{"compound": "Ag2Bi2TeSCl4", "space_group": "Amm2", "method": "DFT (LDA)", "remark": "doubtful: it includes the strain energy of another functional's geometry", "formation energy [eV per atom]": -0.67}
{"compound": "GeSb2S2Te2", "space_group": "R3m, #160", "system": "substitutional lead on the antimony site (next to 3 S and 3 Te), 1 out of 8", "method": "MS2", "remark": "doubtful: it includes the strain energy of another functional's geometry", "substitution energy [eV]": -0.50}
{"compound": "Ga5AsSb4", "space_group": "I-4", "method": "MACE-MPA-0 (machine-learned potential)", "bulk modulus [GPa]": 49}
{"compound": "CoFe", "space_group": "Cmmm, #65", "system": "(010) surface plane, 11.9 Å thick", "method": "SevenNet-l3i5 (machine-learned potential)", "surface energy [J/m²]": 2.66}
{"compound": "Ru", "system": "film, in (001) orientation,, ~9 Å thick, outermost Ru replaced by Ni", "method": "DFT-PBEsol", "work function [eV]": 4.80}
{"compound": "TaNb", "space_group": "Cmmm, #65", "system": "(010) surface plane, 13.9 Å thick", "method": "DFT-PBEsol", "mean distance to the nearest neighbour [Å]": 2.783, "distance between the film's outermost nuclei [Å]": 11.44, "shortest distance between two atoms [Å]": 2.757}
{"compound": "NbWSe4", "space_group": "P-6m2, #187", "system": "substitutional antimony on the selenium site (next to 3 Nb), 1 out of 16", "method": "DFT (LDA)", "remark": "doubtful: it includes the strain energy of another functional's geometry", "substitution energy [eV]": 1.68}
{"compound": "Al2Ga4Se3S3", "system": "isolated sheet", "method": "PET-OMAD-S (machine-learned potential)", "energy of mixing from Ga2SeS and Al2SeS as such sheets [meV/atom]": 0.143}